Calculated properties

MACE-MPA-0 (machine-learned potential) gives Ni2GeSi [Pmc21] (+3% biaxial strain in the (010) plane, other dimensions held) a strain-induced change in total energy of 22.77 meV per atom and a half-trace of the in-plane stress tensor (compression negative) of 8.726 GPa.
Stillinger-Weber (force field) predicts that Zn7S4Se3 [R3m, #160] (under biaxial strain of +0.8% in the (0001) plane) has a strain-induced change in total energy of 1.128 meV per atom and a half-trace of the in-plane stress tensor (compression negative) of 1.058 GPa.
SevenNet-l3i5 (machine-learned potential) gives Ta2LiKO6 [R3, #146] (under biaxial strain of +0.75% in the (0001) plane) (remark: doubtful) a strain-induced change in total energy of 0.867 meV per atom and a half-trace of the in-plane stress tensor (compression negative) of 1.675 GPa.
DFT (PBE) gives Au2AsPO8 [C2, #5] (+1.5% (001) biaxial strain, out-of-plane dimension fixed) a strain-induced change in total energy of 0.977 meV per atom and a half-trace of the in-plane stress tensor (compression negative) of 1.033 GPa.
PET-OMat-S (machine-learned potential) gives CuAg3Co2 [P2/m, #10] (shear strain of +1.5% between the [100] and [010] directions) a strain-induced change in total energy of 0.409 meV per atom and a shear stress of 0.587 GPa.
PET-OMAD-S (machine-learned potential) gives delta′-NbN [P63/mmc] (+1% uniaxial strain along [0001]) a strain-induced change in total energy of 1.326 meV per atom and a σ_uniaxial (tensile > 0) of 4.269 GPa.
PET-OMAD-S (machine-learned potential) predicts that TaTi7SiC3 [Cm, #8] (shear strain of +4.5% between the [001] and [010] directions) has a strain-induced change in total energy of 0.719 meV per atom and a shear stress of 0.478 GPa.
DFT (PBEsol) gives Pb3CdTe4 [Pm-3m, #221] (under biaxial strain of +2.4% in the (001) plane) a strain-induced change in total energy of 13.22 meV per atom and a half-trace of the in-plane stress tensor (compression negative) of 2.587 GPa.